Q: What does r²SCAN give for WTaN (No. 129)?
A: The net spin moment is 0.00 μB per atom.

Task: estimate the r²SCAN result for BeB2O4 (I-4).
Answer: high-frequency dielectric constant ε∞ (r2SCAN) 2.98

Q: What does r²SCAN give for Sc3As2Se (No. 71)?
A: The current spin polarisation (positive for majority spin) is 0.00 %, the lowest Drude plasma frequency in any crystal direction is 3.69 eV, the largest plasma energy ħω_p along any direction is 4.28 eV, the ρ × λ is 20.4 10⁻¹⁶ Ω m², the (ρλ)_min (best transport axis) is 18.6 10⁻¹⁶ Ω m² and the (ρλ)_max (worst axis) is 23.7 10⁻¹⁶ Ω m².

Task: estimate the perturbation theory (r2SCAN) result for Si2TeS (Cc) (temperature: 900, bands: hse06, carriers: holes, doping: 19).
Answer: high-frequency dielectric constant ε∞ used in the AMSET calculation 8.0